In2GaBP3Sb in Amm2 by LDA (VWN) (remark: doubtful: it includes the strain energy of another functional's geometry) => ΔH_mix relative to In3BP3Sb (Amm2) and Ga3BP3Sb (Amm2) 28.13 meV per atom